DFT results

band alignment in G0W0 (on r2SCAN's bands) gives the (111) surface of HgWO4 (C2/c) an E_vac − E_VBM (G0W0, lowest-energy surface) of 8.65 eV and an EA (G0W0, most stable surface) of 4.57 eV.

band alignment in G0W0 (on r2SCAN's bands) predicts that a (110)-oriented AlS6Y3 surface (Cmc21, #36) has an E_vac − E_VBM (G0W0, lowest-energy surface) of 6.96 eV and a G0W0 electron affinity of 3.25 eV.

band alignment in G0W0 (on r2SCAN's bands) predicts that a (110)-oriented Mg2S2SeZn surface (Cmc21, #36) has an E_vac − E_VBM (G0W0, lowest-energy surface) of 7.82 eV and a G0W0 electron affinity of 3.20 eV.

band alignment in G0W0 (on r2SCAN's bands) predicts that a (0001)-oriented SSeZr surface (P3m1, #156) has an E_vac − E_VBM (G0W0, lowest-energy surface) of 6.87 eV and a G0W0 electron affinity of 5.25 eV.

band alignment in G0W0 (on r2SCAN's bands) gives a (001)-oriented AsSe2 surface (C2, #5) an E_vac − E_VBM (G0W0, lowest-energy surface) of 5.94 eV and a G0W0 electron affinity of 3.98 eV.

band alignment in G0W0 (on r2SCAN's bands) gives a (01-12)-oriented Al2C3N6 surface (R-3c, #167) an E_vac − E_VBM (G0W0, lowest-energy surface) of 8.56 eV and a G0W0 electron affinity of 3.01 eV.

band alignment in G0W0 (on r2SCAN's bands) predicts that a (001)-oriented Cl3FGe2 surface (P-1, #2) (remark: edges about 0.4 eV deeper on a face of like energy) has an E_vac − E_VBM (G0W0, lowest-energy surface) of 8.24 eV and an EA (G0W0, most stable surface) of 2.76 eV.

band alignment in G0W0 (on r2SCAN's bands) predicts that a (11-1)-oriented AsO3Pr surface (P21/m, #11) (remark: 4f levels left out) has an E_vac − E_VBM (G0W0, lowest-energy surface) of 6.91 eV and an EA (G0W0, most stable surface) of 2.20 eV.

band alignment in G0W0 (on r2SCAN's bands) gives the (110) surface of ZrSi2O6 (C2/c) (remark: about 1.4 eV more on a face of like energy) an E_vac − E_VBM (G0W0, lowest-energy surface) of 9.22 eV and an EA (G0W0, most stable surface) of 0.93 eV.

band alignment in G0W0 (on r2SCAN's bands) gives a (110)-oriented GaO6Sm3 surface (Cmc21, #36) (remark: 4f levels left out) an E_vac − E_VBM (G0W0, lowest-energy surface) of 6.60 eV and a G0W0 electron affinity of 0.74 eV.

band alignment in G0W0 (on r2SCAN's bands) predicts that a (10-10)-oriented ordered CdSe0.5S0.5 surface (P3m1, #156) has an E_vac − E_VBM (G0W0, lowest-energy surface) of 6.94 eV and a G0W0 electron affinity of 4.94 eV.

band alignment in G0W0 (on r2SCAN's bands) gives a (001)-oriented Ca2O5W surface (Pnma, #62) (remark: a learned potential puts a cut that couldn't be used 0.20 J/m² lower; the crystal distorts in a learned potential) an E_vac − E_VBM (G0W0, lowest-energy surface) of 5.98 eV and an EA (G0W0, most stable surface) of 1.25 eV.

G0W0 from r2SCAN, with the vacuum from r2SCAN predicts that the (010) surface of PbZrO4 (P2/c) has an E_vac − E_VBM (G0W0, lowest-energy surface) of 8.13 eV and an EA (G0W0, most stable surface) of 4.76 eV.

band alignment in G0W0 (on r2SCAN's bands) gives a (001)-oriented BaO4Y2 surface (Pnma, #62) an E_vac − E_VBM (G0W0, lowest-energy surface) of 6.35 eV and an EA (G0W0, most stable surface) of 0.86 eV.

band alignment in G0W0 (on r2SCAN's bands) predicts that a (0001)-oriented Ga2O4Sr surface (P6322, #182) (remark: from the mean of two faces 0.3 eV apart; a learned potential puts a cut that couldn't be used 0.24 J/m² lower; the crystal distorts in a learned potential) has an E_vac − E_VBM (G0W0, lowest-energy surface) of 7.92 eV and a G0W0 electron affinity of 2.65 eV.

band alignment in G0W0 (on r2SCAN's bands) gives a (010)-oriented Ga2O3 surface (Cc, #9) an E_vac − E_VBM (G0W0, lowest-energy surface) of 10.26 eV and an EA (G0W0, most stable surface) of 5.44 eV. In experiments on Ga2O3 (C2/m), the electron affinity is 4 eV (approximate).